First-principles data

FeMnPdRh (No. 119), at a pressure of 6 GPa | r2SCAN-L | net magnetic moment: 0.06 μB/atom
Mg2CdZnS4 (Cm), R3m order | GGA-PBEsol (remark: doubtful: it relaxed to a cell whose proportions differ from the given one's by over 8%) | volume: 22.2 Å³/atom
Hf4MoIr3 (I4/mmm) | rev-vdW-DF2 | density of states within about 0.2 eV of the Fermi level: 0.379 states/eV per atom
Al2Co3Ti (No. 123) | GGA-PBEsol | lowest optical phonon at the zone centre (negative if imaginary): 150.8 cm⁻¹
Bi4Cu3La3 (No. 220), +1% strain applied along the [110] axis | r²SCAN | energy relative to the unstrained cell: 0.782 meV/atom | uniaxial stress, positive in tension: 1.046 GPa
S2Se2V5 (No. 12) | r²SCAN | volume: 14.9 Å³/atom
TaPtSe4 (P-3m1) | v2-sregTM | density of states within about 0.2 eV of the Fermi level: 0.372 states/eV per atom
ordered AgTlS1.5Te0.25Se0.25 (No. 1), +3.6% strain applied along the [001] axis | GGA-PBEsol | lattice constant a: 7.128 Å | lattice constant b: 7.158 Å | lattice constant c: 8.723 Å | density: 6.450 g/cm³ | mean distance to the nearest neighbour: 2.539 Å | shortest distance from Se to its first shell of neighbours: 2.627 Å
CoTeBr (P3m1) | r²SCAN (remark: doubtful: it includes the strain energy of another functional's geometry) | formation energy: -0.37 eV/atom
Cu2B2S3Se (Pc), +3% uniaxial strain along [100], other dimensions held | r²SCAN | mean distance to the nearest neighbour: 2.053 Å | shortest distance from S to its first shell of neighbours: 1.948 Å | longest distance from S to its first shell of neighbours: 1.997 Å
Na2SiTe4Zn (No. 82) | MS2 (remark: doubtful: it includes the strain energy of another functional's geometry) | formation energy: -0.50 eV/atom
BaTa2S6 (C2/m) | PET-OMat-S (machine-learned potential) | lowest optical phonon at the zone centre (negative if imaginary): 31.82 cm⁻¹